Calculated properties

Crystal  Symmetry  Method  Result
HgGeWO6  P312  DFT-r2SCAN  computed band gap E_g 2.08 eV
orthorhombic NiNd2O4  Cmce  r2SCAN+U  E(VB) − E(VB−1) in the spin channel of the valence-band maximum 0.83 eV
C16H13NO4  P-1  r2SCAN+rVV10  mean atoms-in-molecules (AIM) charge on C 0.12 e; mean atoms-in-molecules (AIM) charge on H 0.08 e; mean atoms-in-molecules (AIM) charge on O -0.83 e; mean atoms-in-molecules (AIM) charge on N 0.37 e
Zn6Pd3La2  P-62m  DFT-r2SCAN  bulk modulus K 82 GPa
K4NdEr3Se8  R-3m  r2SCAN+rVV10  m_e* 0.57 m_0
C7H7Cl5Ru  P-1  r2SCAN+rVV10  m_e* at 9° from b 7.3 m_0; effective mass of electrons at an angle of 13° to the normal of the (100) plane 16 m_0
PtZnBi  F-43m  DFT-r2SCAN  E_f -0.29 eV per atom
Ag2Zr3Hf  P4mm  DFT-r2SCAN  Hf 5d PDOS at E_F (states/eV/Hf atom) 0.38; Zr 4d PDOS at E_F (states/eV/Zr atom) 0.46; Ag 4d PDOS at E_F (states/eV/Ag atom) 0.032
SnZnK2Se4  I-42m  r2SCAN+rVV10  V_zz(K) 2.17 ×10²¹ V/m²; quadrupole asymmetry parameter for potassium 0.13; unsigned quadrupole coupling constant (QCC) of K 3.17 MHz; highest pure quadrupole resonance frequency of potassium 1.59 MHz; V_zz(Zn) -1.43 ×10²¹ V/m²; quadrupole asymmetry parameter for zinc 0.00
Sn2Cd2RbCs3  Pm  DFT-HSE06  computed minimum direct band gap 0.65 eV; computed band-gap energy (incl. SOC) 0.66 eV; computed lowest direct bandgap including spin-orbit interaction 0.66 eV
Al2CeBa3O8  P-3m1  DFT-r2SCAN  r2SCAN gap without SOC 1.73 eV
MnBaB2O5  P2_1/c  r2SCAN+U  elastic constant C44 35.0 GPa; elastic constant C55 30.9 GPa; elastic constant C66 43.3 GPa; elastic constant C15 6.6 GPa; elastic constant C25 3.2 GPa; elastic constant C35 21.0 GPa
Fe4Rh5Au  P4/mmm  DFT-r2SCAN  reflectance (λ = 450 nm) 60 %; reflectance (λ = 550 nm) 60 %; reflectance (λ = 633 nm) 59 %; reflectance (λ = 650 nm) 59 %
GaTiIr2  I4/mmm  DFT-r2SCAN  G-modulus 116 GPa; Young's modulus (Y) 303 GPa; lateral contraction ratio ν 0.30; density 14.6 g/cc; bulk modulus 253 GPa; universal elastic anisotropy index 0.36
La4Bi2AsS  Imma  r2SCAN+rVV10  optical dielectric constant (real part, 633 nm) 7.7; imaginary part of the dielectric constant at a wavelength of 633 nm 7.3
PtPdK2Br6  Fm-3m  r2SCAN+rVV10  E_f -0.97 eV per atom